Simulation summary

Task: estimate the hybrid DFT (HSE06) result for one F atom replacing one O atom in amorphous In-Ga-Zn oxide (In:Ga:Zn atomic ratio 1:1:2) (O position, pre-defect bond distances (Å): 2.04 (In), 2.07 (Zn), 2.10 (Zn), 2.17 (In)) (remark: a learned potential made the glass; not checked against measurements; one site in one model).
Answer: incorporation energy of ½F2 into the O vacancy (initial charge 0, final charge +1, Fermi energy at the CBM, negative if exothermic) -3.52 eV and incorporation energy of ½F2 into the O vacancy (initial charge +2, final charge +1, Fermi energy at the CBM, negative if exothermic) -4.85 eV

Q: What does DD-PBE0 give for low-density amorphous InGaZnO4 (4.75 g/cm³) with one O atom replaced by N (on a fourfold-coordinated O site with Zn (1.95, 2.00, 2.05 Å) and In (2.06 Å) neighbors in the pristine host) (remark: a learned potential made the glass; not checked against measurements, and a related check on crystals missed; one site in one model)?
A: The incorporation energy of ½N2 into the O vacancy (initial charge 0, final charge -1, Fermi energy at the CBM, negative if exothermic) is 0.07 eV and the incorporation energy of ½N2 into the O vacancy (initial charge +2, final charge -1, Fermi energy at the CBM, negative if exothermic) is -1.51 eV.

Task: estimate the HSE06 (relaxed in HSE06) result for one Cl atom replacing one O atom in amorphous In-Ga-Zn oxide (In:Ga:Zn atomic ratio 3:1:1) (original O-site coordination: 1 Zn + 3 In at 2.07, 2.12, 2.16 and 2.22 Å, respectively) (remark: a learned potential made the glass; not checked against measurements; one site in one model).
Answer: incorporation energy of ½Cl2 into the O vacancy (initial charge 0, final charge +1, Fermi energy at the CBM, negative if exothermic) -1.67 eV and incorporation energy of ½Cl2 into the O vacancy (initial charge +2, final charge +1, Fermi energy at the CBM, negative if exothermic) -1.79 eV

Task: estimate the HSE06 (relaxed in HSE06) result for one N atom replacing one O atom in amorphous In-Ga-Zn oxide (In:Ga:Zn atomic ratio 1:3:2) (O site, originally CN = 3 with r(O–Ga) = 1.82, 1.83 Å and r(O–Zn) = 1.99 Å) (remark: a learned potential made the glass; not checked against measurements, and a related check on crystals missed; one site in one model).
Answer: incorporation energy of ½N2 into the O vacancy (initial charge 0, final charge -1, Fermi energy at the CBM, negative if exothermic) -0.18 eV and incorporation energy of ½N2 into the O vacancy (initial charge +2, final charge -1, Fermi energy at the CBM, negative if exothermic) -2.12 eV